DFT results

CeCmO$_{4}$ [#123] / DFT-r2SCAN / density: 9.44 g/cm³ / energy above competing phases: 9 meV/atom / cohesive energy: 6.55 eV/atom
β-vanadium pentoxide / r2SCAN+D4 / barrier to sliding: 11.09 meV/Å²
BaSrTa$_{2}$O$_{7}$ [#71] / DFT-HSE06 / calculated band gap: 3.75 eV
Al$_{3}$SbAs$_{2}$ [#44] / r2SCAN+rVV10 / shear modulus: 40 GPa / Young's modulus: 100 GPa
Ba$_{2}$AgGaO$_{4}$(210) slab [#123] / DFT-r2SCAN / ionization energy: 4.05 eV
WMn2Pt5 [Cmmm] / DFT-r2SCAN / net magnetic moment: 0.86 μB/atom
Cs4CaH4S [I4/m] / r2SCAN+rVV10 / formation energy: -0.66 eV/atom
Ca$_{3}$NTe [#221] / DFT-r2SCAN / formation energy: -1.20 eV/atom
PrNdF$_{6}$ [#5] / DFT-HSE06 (remark: 4f levels left out) / calculated least direct gap: 9.99 eV
Sr4AgScTe2O12 [P-1] / DFT-r2SCAN / bulk modulus: 130 GPa
K$_{3}$Sc$_{7}$Zr$_{3}$S$_{15}$ [#8] / DFT-r2SCAN / calculated band gap: 0.00 eV
NaLi$_{2}$Mg$_{6}$Ga$_{3}$Te$_{12}$ [#31] / r2SCAN+rVV10 / formation energy: -0.85 eV/atom
Ti$_{8}$C$_{3}$N$_{4}$ [#1] / DFT-r2SCAN / net magnetic moment: 0.00 μB/atom
CuAl$_{3}$O$_{6}$ [#5] / r2SCAN+U / net magnetic moment: 0.00 μB/atom
YZrWOs$_{3}$ [#186] / DFT-r2SCAN / density: 14.56 g/cm³ / energy above competing phases: 52 meV/atom / cohesive energy: 7.34 eV/atom / states at Fermi level: 0.72 per eV per atom
K2AgSb [Cmcm] / r2SCAN+rVV10 / net magnetic moment: 0.00 μB/atom
La$_{8}$Pd$_{9}$Se$_{12}$ [#122] / DFT-HSE06 / calculated band gap: 1.97 eV
Ni4Ge3Si [P21/m], (001) surface, no spin / r2SCAN+rVV10 / surface energy: 1.81 J/m2
ZnInSbTe [#31] / G0W0 with spin-orbit coupling / calculated band gap: 0.95 eV
Li$_{2}$LaAlO$_{4}$ [#121] / r2SCAN+U ΔSCF, scaled to measurement / estimated energy of Ce³⁺'s lowest 4f-5d absorption: 3.37 eV
Cs$_{3}$GaCrN$_{4}$ [#52] / DFT-r2SCAN / volume: 21.5 Å³/atom
CaMgTe$_{2}$ [#166] / an optimally tuned hybrid (PBE-based) / tuned share of exact exchange at short range: 36.4 % / spread of the Wannier function that it's tuned on: 3.04 Å²
CaMgS$_{2}$ [#166] / r2SCAN+rVV10, without spin-orbit coupling, averaged at 300 K, over all directions / mean hole mass: 0.76 mₑ
Cs$_{15}$AgPd$_{8}$I$_{16}$Cl$_{32}$(010) slab [#8] / DFT-r2SCAN / surface energy: 0.24 J/m2
GdY$_{2}$Sc$_{2}$ZrO$_{8}$(O$_{2}$)$_{2}$ [#8] / PBE0 / calculated band gap: 3.85 eV
GaAl6Sb7 [R3] / HSE06 with spin-orbit coupling / calculated band gap: 1.47 eV
Li$_{11}$CuZr$_{4}$Nb$_{4}$Te$_{8}$O$_{48}$ [#1], gap: HSE06, wavelength: 589, thickness: 500 / r2SCAN with independent particles and HSE06's gap, where absorption reaches 1 per μm (remark: 0.34 eV above the gap) / photon energy at which absorption reaches 1 per μm: 2.25 eV
Ag12RuO4(PO4)3 [F23] / DFT-r2SCAN / density: 6.49 g/cm³ / energy above competing phases: 62 meV/atom / cohesive energy: 4.01 eV/atom
Nb6SnSe [Pmma] / DFT-r2SCAN / formation energy: -0.21 eV/atom
ZnAlSbTe [#31] / r2SCAN+rVV10 / density: 4.95 g/cm³ / energy above competing phases: 9 meV/atom / cohesive energy: 3.06 eV/atom
Ba2HfZrN4 [Pmma], (001) surface / RPBE (remark: on (001), C next to Ba, H to N) / energy of CH4's fragments side by side in RPBE: 0.24 eV
Pt$_{2}$PbTe [#59] / DFT-r2SCAN / volume: 22.1 Å³/atom